{"formula": "Cu2CaSi", "sg": "No. 194", "case": "Pt incorporated on the Cu sublattice (Pt_Cu), 1 in 16", "xc": "r2SCAN-L", "N(E) within ~0.4 eV of E_F [states/eV per atom]": 0.353}
{"formula": "Rh5Y2P2", "sg": "No. 123", "case": "Se incorporated on the P sublattice (Se_P), 1 in 8", "xc": "HSE", "N(E) within ~0.4 eV of E_F [states/eV per atom]": 0.306}
{"formula": "Al3Ga2Ti", "sg": "No. 115", "xc": "r²SCAN", "N(E) within ~0.4 eV of E_F [states/eV per atom]": 0.421}
{"formula": "RuSc6P2", "sg": "No. 157", "xc": "HSE", "N(E) within ~0.4 eV of E_F [states/eV per atom]": 0.771}
{"formula": "Ni4ScLa", "sg": "No. 216", "case": "Hf incorporated on the Sc sublattice (Hf_Sc), 1 in 4", "xc": "HSEsol", "N(E) within ~0.4 eV of E_F [states/eV per atom]": 0.402}
{"formula": "W2Nb3Ta3C4", "sg": "No. 156", "case": "neutral vacancy on the Ta sublattice (V_Ta) (site 2 of 3), 48-atom cell", "xc": "HSE", "N(E) within ~0.4 eV of E_F [states/eV per atom]": 0.332}
{"formula": "Ti2LaBa2O7", "sg": "No. 139", "case": "neutral vacancy on the O sublattice (V_O) (site 2 of 3), 24-atom cell", "xc": "HSE", "N(E) within ~0.4 eV of E_F [states/eV per atom]": 0.256}
{"formula": "CuIrBa2", "sg": "No. 160", "xc": "LDA", "N(E) within ~0.4 eV of E_F [states/eV per atom]": 0.705}
{"formula": "Sc2SbO2", "sg": "No. 139", "xc": "GGA-PBEsol", "N(E) within ~0.4 eV of E_F [states/eV per atom]": 0.129}
{"formula": "Cu7Au5", "sg": "No. 12", "xc": "MS1", "N(E) within ~0.4 eV of E_F [states/eV per atom]": 0.290}
{"formula": "LaY4Se5", "sg": "R-3m", "case": "neutral Se vacancy (site 2 of 3), 30-atom cell", "xc": "HSE", "N(E) within ~0.4 eV of E_F [states/eV per atom]": 0.455}
{"formula": "Rb2NaHgF6", "sg": "Fm-3m", "case": "Cd substituting for Hg, 1 in 4", "xc": "GGA-PBEsol", "remark": "doubtful: the average over energy may be far from the value at the Fermi level itself, and can even change the other way", "N(E) within ~0.4 eV of E_F [states/eV per atom]": 0.502}